First-principles data

formula; space group; system; method; remark; result; experiment
CaRuO3; P6322; Na substituting for Ca, 1 in 6; MS-PBEl; doubtful: it includes the strain energy of another functional's geometry; substitutional energy 3.16 eV; -
monoclinic B4 In1 Sb5; Cm, #8; neutral V_Sb (next to 2 B), 30-atom supercell, elemental reference states; DFT (LDA); doubtful: it includes the strain energy of another functional's geometry; defect formation enthalpy ΔHf 0.79 eV; -
trigonal Br1 Rh1 Te1; P3m1, #156; isolated sheet, layer number N = 1; r²SCAN+D3(BJ); -; calculated bandgap 1.71 eV; -
monoclinic Te2 Zr1; C2/m, #12; -; DFT (r2SCAN); -; elastic Debye temperature θD 227.0 K; -
orthorhombic O5 Ta2; Cmmm, #65; Re_Ta, 1/8 substitution; DFT (PBEsol); doubtful: the moment doesn't fit the electron count, so bands are partly filled on this k-mesh; "calculated maximum bandgap in the neighbourhood of the Fermi energy 1.379 eV; calculated ε(lowest unoccupied) − ε(highest occupied) 0.000 eV"; undoped O5 Ta2 (phase not stated): band gap 4.0 eV (approximate)
cubic Co1 Cr6 Ru1; Pm-3, #200; -; DFT (r2SCAN); -; calculated bandgap 0.00 eV; -
trigonal Al8 Ca3 Y1; P3m1, #156; Sn_Al (site 3 of 4), 1/24 substitution; DFT (LDA); -; DOS within ~0.4 eV of EF 0.529 states/eV per atom; -
Pd4 Si1; -; (101) thin film, around 9 Å in thickness; DFT (PBEsol); -; work function φ 4.87 eV; -
monoclinic B1 C2 Cs1 F8; P21/m, #11; O_F (site 2 of 5), 1/16 substitution; WC; -; "total magnetic moment per cell 1 μ_B; largest local magnetic moment (spin contribution) 0.346 μ_B"; -
monoclinic Cd1 I1 Sb1 Se2; C2/m, #12; -; hybrid DFT (HSE06); -; V/N 29.8 A^3/atom; -
cubic Cu4 La1 Pt1; F-43m, #216; neutral V_Pt, periodic cell with 24 atoms; optB86b-vdW; -; DOS within ~0.4 eV of EF 0.485 states/eV per atom; -
trigonal B1 Ga2 Mg3 Ru3; P31m, #157; Si_Ga, 1/6 substitution; DFT (r2SCAN); -; DOS within ~0.4 eV of EF 0.396 states/eV per atom; -
tetragonal BaNi2P4; -; -; DFT (r2SCAN); -; "a-axis length 6.509 Å; lattice parameter c 5.789 Å; ρ_calc 5.126 g/cm^3; nearest-neighbor distance averaged over all atoms 2.362 Å; average distance between Ni and its 4 nearest neighbours 2.205 Å"; -
VSiO3; -; (001) film, about 10 Å thick (on the ordered crystal's own axes), with S for the outermost O; hybrid DFT (HSE06); -; largest local magnetic moment (spin contribution) 2.393 μ_B; -
Cs2ClF; P4/mmm; -; DFT (PBEsol); -; "ρ_calc 3.799 g/cm^3; nearest-neighbor distance averaged over all atoms 3.270 Å; average distance between F and its 6 nearest neighbours 3.271 Å; average distance between Cl and its 6 nearest neighbours 3.271 Å"; -
tetragonal Pd14 Sc1 Zn1; P4/mmm, #123; -; DFT (LDA); doubtful: it includes the strain energy of another functional's geometry; E_form -0.29 eV atom⁻¹; -
monoclinic Cl2 Ti1; C2/m, #12; -; HSE06+D3; -; calculated minimum vertical band gap 0.950 eV; -
tetragonal Cu2 Mn1 S4 Sb1; I-42m, #121; neutral V_Mn, periodic cell with 32 atoms; HISS; -; "total magnetic moment per cell 13 μ_B; largest local magnetic moment (spin contribution) 4.487 μ_B"; -
ZrTi3Nb3; P21/m; (100) surface, 13.3 Å film; hybrid DFT (HSE06); doubtful: it includes the strain energy of another functional's geometry; surface energy 2.06 J/m²; -
tetragonal Al6 Au1 Ba1; P4/mmm, #123; neutral V_Al (5-fold site), 32-atom supercell, elemental reference states; SCAN+rVV10; doubtful: it includes the strain energy of another functional's geometry; defect formation enthalpy ΔHf 1.64 eV; -
fluorite-type RaF2(110) surface; -; film thickness 11.2 Å; TASK; -; ionization energy 6.34 eV; -
CaWO4; I41/a; Sc substituting for Ca, 1 in 8; hybrid DFT (HSE06); -; "calculated maximum bandgap in the neighbourhood of the Fermi energy 4.585 eV; calculated ε(lowest unoccupied) − ε(highest occupied) 0.000 eV; total magnetic moment per cell 1 μ_B; largest local magnetic moment (spin contribution) 0.200 μ_B"; -
cubic Ba2 O6 Sn1 Ti1; Fm-3m, #225; P_O, 1/24 substitution; DFT (r2SCAN); -; "average bond length at the dopant site (2 nearest neighbors) 2.313 Å; volume change per atom 4.337 %"; -
tetragonal Fr1 H2 Na1(100) surface; P4/nmm, #129; film thickness 18.0 Å; DFT (r2SCAN); -; surface energy 0.24 J/m²; -